Simulation summary

With r2SCAN, we obtain for Zn incorporated on the Cu sublattice (Zn_Cu) in tetragonal RbCu4Se3 (P4/mmm) (1 in 16) a substitutional energy of -0.72 eV.